Simulation summary

* (001) surface of monoclinic HfO2, hydroxylated with 7.6 bridging OH per nm², reaction O-AlEt2* + H2O → O-AlEt(OH)* + C2H6 (co-reactant's ligand exchange; following O-H* + AlEt3 → O-AlEt2* + C2H6; the grafted Al is bonded to two O of the surface), 1.06 nm² surface cell: r²SCAN+rVV10 ΔZPE‡ relative to the adsorbed pre-reaction complex -0.07 eV, ZPE correction to the TS energy (relative to separated reactants) 0.03 eV, ZPE(adsorbed pre-reaction complex) − ZPE(separated reactants) 0.10 eV, zero-point vibrational energy (ZPVE) correction to the energy of reaction, from separated reactants to separated products 0.11 eV
* GaAs (111)B (clean, 2x2 reconstruction), reaction Zn(C2H5)2(g) → ZnC2H5* + C2H5* (dissociative adsorption) at two atoms of one trimer (bare As and bare As), surface cell area 1.66 nm²: r²SCAN+rVV10 ΔE_ZPE of the intrinsic activation barrier (adsorbed state → TS) -0.02 eV, ZPE correction to the transition state energy, referenced to the separated reactants 0.00 eV, ZPE shift of the initial-state adsorption energy (before reaction) 0.02 eV, zero-point vibrational contribution to the energy of reaction, with the separated reactants as the zero of energy and the product as the final state 0.06 eV
* amorphous InGaZnO4 surface with an OH density of 6.9 nm⁻², reaction O-H* + O-AlMe(OiPr)* → (O)2Al(OiPr)* + CH4 (later ligand exchange; following O-H* + AlMe2(OiPr) → O-AlMe(OiPr)* + CH4; the grafted Al is bonded to two O of the surface), surface cell area 1.16 nm²: r²SCAN+rVV10 (remark: one patch of a glass that a learned potential made; the ligand first passes to the surface, so it's no direct exchange) E_ZPE(TS) − E_ZPE(initial state) -0.03 eV
* Ge(111), with one H on each top Ge atom, etch step Cl2(g) → Cl (on a further Ge) + Cl (on the site's neighbour Ge), with the surface's Ge-Ge and Ge-Ge parted, and Ge-H formed (the first reaction of Cl2 near the Ge-Ge back bond of (*Ge)3GeH), 1.25 nm² cell: r²SCAN+rVV10 vibrational zero-point correction to ΔE‡ with respect to the pre-reaction adsorption complex -0.01 eV, zero-point energy correction to the TS energy with respect to the isolated reactants 0.01 eV, zero-point energy term in the adsorption energy of the pre-reaction complex 0.02 eV, zero-point energy difference, product minus isolated reactants 0.02 eV
* Si0.5Ge0.5(100), with OH on each dimer's Si and H on its Ge, on alternate sides of the row, etch step (*GeH)(*Si)2Si(OH) + HF(g) → (*GeH)(*Si)2SiF + H2O(g) (HF replacing OH), at the Si that starts bonded to O at 1.66, Si at 2.35, Si at 2.36 and Ge at 2.47 Å, whose 1.66 Å bond breaks, 1.22 nm² cell: r²SCAN+rVV10 (remark: one random arrangement of the alloy) vibrational zero-point correction to ΔE‡ with respect to the pre-reaction adsorption complex -0.01 eV, zero-point energy correction to the TS energy with respect to the isolated reactants 0.07 eV, zero-point energy term in the adsorption energy of the pre-reaction complex 0.08 eV, change in zero-point energy from isolated reactants to isolated products 0.02 eV
* bare InP(110), etch step *InBr + Br2(g) → *InBr-Br + Br (on 1 P), where Br is shared with In (Br2 splitting its Br-Br bond; once the site has reacted with 1 Br2), 1.47 nm² cell: r²SCAN+rVV10 (remark: the saddle covers only a later part of the step) change in activation energy on including zero-point energy, with the barrier taken from the path's initial configuration -0.01 eV, ZPE correction to the transition-state energy (vs. separated reactants) 0.01 eV
* InAs (111)B (clean, 2x2 reconstruction), reaction In(CH3)3(g) → In(CH3)2* + CH3* (dissociative adsorption) at two atoms of one trimer (bare As and bare As), surface cell area 1.92 nm²: r²SCAN+rVV10 ΔE_ZPE of the intrinsic activation barrier (adsorbed state → TS) 0.00 eV, ZPE correction to the transition state energy, referenced to the separated reactants 0.04 eV, ZPE shift of the initial-state adsorption energy (before reaction) 0.04 eV
* Al(111) surface, no adsorbates or surface termination groups, reaction AlMe3 → AlMe2* + Me* (dissociative adsorption), surface cell area 1.10 nm²: r²SCAN+rVV10 ΔE_ZPE of the intrinsic activation barrier (adsorbed state → TS) 0.00 eV, ZPE correction to the transition state energy, referenced to the separated reactants 0.03 eV, ZPE shift of the initial-state adsorption energy (before reaction) 0.03 eV, zero-point vibrational contribution to the energy of reaction, with the separated reactants as the zero of energy and the product as the final state 0.02 eV
* (101) face of α-cristobalite (SiO2) bearing 4.9 single silanols (≡Si–OH) per square nanometre, reaction O-ZnMe* + NH3 → O-Zn(NH2)* + CH4 (co-reactant's ligand exchange; following O-H* + ZnMe2 → O-ZnMe* + CH4; the grafted Zn is bonded to one O of the surface), 1.63 nm² surface cell: r²SCAN+rVV10 ΔZPE‡ relative to the adsorbed pre-reaction complex -0.11 eV, ZPE correction to the TS energy (relative to separated reactants) 0.00 eV, ZPE(adsorbed pre-reaction complex) − ZPE(separated reactants) 0.11 eV, zero-point vibrational energy (ZPVE) correction to the energy of reaction, from separated reactants to separated products 0.01 eV
* InN(0001) with H background coverage around the reaction site, reaction SiH2Cl2(g) + NH2* → NH(SiH2Cl)* + HCl(g) (exchange with a surface group; the two bonds swap partners) at a surface In atom, 0.75 ML H coverage, H on an adjacent In, 1.30 nm² surface cell: r²SCAN+rVV10 (remark: the saddle may be that of another motion; the surface rearranged as it relaxed) ZPE correction to the activation barrier, measured from an intermediate -0.16 eV, ZPE correction to the transition state energy, referenced to the separated reactants -0.11 eV
* Rh(111) whose terrace holds 4.0 Br atoms per nm², etch step *RhBr2 + *Br → RhBr3(g) (the Rh is an adatom, and takes Br from the terrace), surface unit cell of 0.99 nm²: r²SCAN+rVV10 (remark: r2SCAN+rVV10's magnetism here may be an artefact; the saddle may be that of another motion) ZPE(TS) − ZPE(IS) 0.00 eV
* otherwise H-covered Si(001)-(2×1) with SB steps (rebonded), reaction SiH2Br2(g) → SiH2Br* + Br* (dissociative adsorption) at two neighbouring rebonded atoms at a step's foot (bare Si and bare Si), surface cell area 4.73 nm²: r²SCAN+rVV10 ΔE_ZPE of the intrinsic activation barrier (adsorbed state → TS) -0.01 eV, ZPE correction to the transition state energy, referenced to the separated reactants -0.01 eV, ZPE shift of the initial-state adsorption energy (before reaction) 0.00 eV, zero-point vibrational contribution to the energy of reaction, with the separated reactants as the zero of energy and the product as the final state 0.02 eV
* Cl-covered Ge(001)-2×1, reaction P(SiH3)3(g) + Cl* → P(SiH3)2* + SiH3Cl(g) (exchange with a surface group; the two bonds swap partners) at a surface Sn atom next to Ge, 2.56 nm² cell: r²SCAN+rVV10 ΔE_ZPE of the intrinsic activation barrier (adsorbed state → TS) -0.01 eV, ZPE correction to the transition state energy, referenced to the separated reactants 0.06 eV, ZPE shift of the initial-state adsorption energy (before reaction) 0.07 eV, zero-point correction to ΔE_rxn, from the separated reactants to the separated products 0.05 eV
* α-AlF3(01-12) at its sixfold site, ligand transfer F* + BBr3 → Br* + BFBr2, which hands Br to a top Al atom (originally bonded to 6 F), 1.92 nm² cell: r²SCAN+rVV10 change in zero-point energy from the adsorbed state to the transition state 0.00 eV, ZPE correction to the transition-state energy (vs. separated reactants) 0.04 eV, zero-point energy change upon adsorption prior to reaction 0.04 eV, change in zero-point energy from the separated reactants to the separated products 0.01 eV
* fluorinated wurtzite ZnO(10-10) with 11.9 F/nm², ligand transfer F* + Sn(CH3)4 → CH3* + SnF(CH3)3, which hands CH3 to a top Zn atom (originally bonded to 4 F and 1 O), surface unit cell of 1.34 nm²: r²SCAN+rVV10 (remark: the surface is metastable, as it has a lower form) change in zero-point energy from the adsorbed state to the transition state -0.03 eV, ZPE correction to the transition-state energy (vs. separated reactants) -0.02 eV, zero-point energy change upon adsorption prior to reaction 0.01 eV, change in zero-point energy from the separated reactants to the separated products -0.01 eV
* W(110) surface, no adsorbates or surface termination groups, reaction SiH3(NiPr2) → SiH3* + NiPr2* (dissociative adsorption), surface cell area 1.13 nm²: r²SCAN+rVV10 ΔE_ZPE of the intrinsic activation barrier (adsorbed state → TS) -0.02 eV, ZPE correction to the transition state energy, referenced to the separated reactants -0.09 eV, ZPE shift of the initial-state adsorption energy (before reaction) -0.07 eV, zero-point vibrational contribution to the energy of reaction, with the separated reactants as the zero of energy and the product as the final state -0.08 eV